First-principles data

Ti₂TaNbCo₈ in P3m1
functional: PBE
density: 9.301 g/cm³
mean distance to the nearest neighbour: 2.483 Å
lattice constant a: 4.746 Å
lattice constant c: 7.699 Å
mean distance from the Nb site to its 16 nearest neighbours: 2.808 Å

Sc₂AlN₃ in Immm, ε_biax = +1.5% in the (001) plane
functional: r2SCANh
calculated smallest direct gap: 2.849 eV

perovskite rubidium trifluoromanganate in Pm-3m, ε_biax = -3% in the (001) plane
functional: PBEsol
largest spin moment on one atom: 4.357 μB
mean in-plane stress, positive in tension: -4.665 GPa

Sn₂SiC in R3m, at a pressure of 6 GPa
functional: r2SCAN+rVV10
change in volume: -6.965 %